LAK on r²SCAN geometries run on AlSb (F-43m) with Be on 1.56% of the Al sites (2.7×10²⁰ cm⁻³), periodic array of neutral dopants, at the undoped r2SCAN+rVV10 lattice, no spin-orbit coupling (remark: not checked against measurements) finished: zone-folding-corrected Fermi velocity ratio vF(doped)/vF(undoped band) = 0.99, fraction of spectral weight remaining in the unfolded band at the Fermi surface (FS) = 98 %, Be character of the band at the Fermi surface = 0.6 %, host band weight on the substitution site before doping (at the Fermi surface) = 0.2 %
HSE run on monoclinic HfO2 (P21/c), Mg on Hf's site next to Si on Hf's site, charge -1, spin 1/2, about C1 symmetry, nucleus: Mg with 6 O at 2.06 to 2.30 Å, part of the defect, 3.1 Å from the atom with the most spin (remark: this charge is never the stable one) finished: ²⁵Mg nuclear quadrupole coupling constant = 8.84 MHz, EFG asymmetry (Vxx − Vyy)/Vzz = 0.44, site spin magnetisation (Voronoi-cell integration) = 0.001 electrons